{"compound": "ClINiO2Sr2", "space_group": "I4mm, tetragonal", "method": "PBEsol", "V/N [Å^3/atom]": 19.9}
{"compound": "RuIrNi4Al2C", "space_group": "P4/mmm", "system": "+3.6% uniaxial strain along [110]", "method": "PBEsol", "average DOS within approximately ±0.4 eV of the Fermi level [states/eV per atom]": 0.618, "elastic strain energy [meV atom⁻¹]": 7.671, "tension-positive uniaxial stress [GPa]": 5.707}